First-principles data

## hexagonal SrIr2Al9 (P6/mmm)
r2SCAN results
plasma energy ħω_p: 3.39 eV
root mean square (RMS) electron velocity on the Fermi surface: 8.38 ×10⁵ m/s
resistivity–mean free path product (ρλ): 37.0 ×10⁻¹⁶ Ω m²
smallest intraband plasma frequency: 3.00 eV
ħω_p (max): 4.05 eV
resistivity–mean free path product along the best axis: 29.0 ×10⁻¹⁶ Ω m²

## trigonal Rb3CaGe2Cl9 (P-3m1)
r²SCAN + spin-orbit coupling results
spin splitting of the valence band: 0.00 meV
k-linear spin-splitting coefficient of the valence band: 0.00 eV Å
CB split-off energy: 0.19 eV
SOC-induced conduction-band spin splitting: 0.00 meV
conduction band spin splitting parameter α_c: 0.00 eV Å